Computed values

| Compound | Symmetry | System | Method | Remark | Result |
|---|---|---|---|---|---|
| Al5Sb3Te3 | Pmm2, #25 | +1% biaxial strain in the (001) plane | DFT (PBEsol) | - | energy relative to the unstrained cell 1.260 meV/atom; mean in-plane stress, positive in tension 0.660 GPa |
| Cs4K2SbP | P-6m2, #187 | +1% uniaxial strain along [0001] | DFT (r2SCAN) | - | energy relative to the unstrained cell 0.221 meV/atom; uniaxial stress, positive in tension 0.181 GPa |
| Fr2ZnCdAs2 | P-6m2, #187 | +1% biaxial strain in the (0001) plane | DFT (r2SCAN) | - | energy relative to the unstrained cell 2.014 meV/atom; mean in-plane stress, positive in tension 0.920 GPa |
| D022 VPt3 | I4/mmm, #139 | -1.2% biaxial strain in the (001) plane | SevenNet-0 (machine-learned potential) | - | energy relative to the unstrained cell 3.011 meV/atom; mean in-plane stress, positive in tension -2.726 GPa |
| alpha-WO3 | P4/nmm, #129 | +1.5% shear strain between [001] and [100] | PET-MAD-S 1.6 (machine-learned potential) | - | energy relative to the unstrained cell 0.552 meV/atom; shear stress 0.827 GPa |
| Fe3PtNi2 | Cmmm | +1.2% shear strain between [001] and [100] | SevenNet-l3i5 (machine-learned potential) | - | energy relative to the unstrained cell 0.377 meV/atom; shear stress 0.819 GPa |
| InMn2Rh3 | P4/mmm | -0.8% uniaxial strain along [001] | DFT (PBEsol) | - | energy relative to the unstrained cell 0.484 meV/atom; uniaxial stress, positive in tension -1.334 GPa |
| NbVRu3Si2 | R3m | +3% biaxial strain in the (0001) plane, other dimensions held | SevenNet-0 (machine-learned potential) | - | energy relative to the unstrained cell 31.78 meV/atom; mean in-plane stress, positive in tension 10.38 GPa |
| Nb12InAl3 | Pmmm | +1.5% uniaxial strain along [010] | SevenNet-l3i5 (machine-learned potential) | - | energy relative to the unstrained cell 1.923 meV/atom; uniaxial stress, positive in tension 2.251 GPa |
| anti-CdCl2-type Cs2O | R-3m | +3% biaxial strain in the (0001) plane | r2SCAN+D3(BJ) | doubtful: it relaxed to a cell whose proportions differ from the given one's by over 8% | energy relative to the unstrained cell 4.217 meV/atom; mean in-plane stress, positive in tension 0.666 GPa |
| SiSn | I-4, #82 | -0.8% biaxial strain in the (001) plane | SevenNet-l3i5 (machine-learned potential) | - | energy relative to the unstrained cell 0.858 meV/atom; mean in-plane stress, positive in tension -0.629 GPa |
| WRu2Pt | Amm2, #38 | -3% biaxial strain in the (001) plane | PET-OMat-S (machine-learned potential) | - | energy relative to the unstrained cell 41.17 meV/atom; mean in-plane stress, positive in tension -15.53 GPa |